First-principles data

* diffusion of the pair of substitutional Cu and a vacancy on Ru sites along the Σ5 (310)[001] symmetric tilt grain boundary in CsCl-type RuAl: GGA-PBEsol (remark: not checked against measurements; may depend on the cell's width) segregation energy referenced to the identical defect in bulk RuAl (negative values favor segregation) -0.87 eV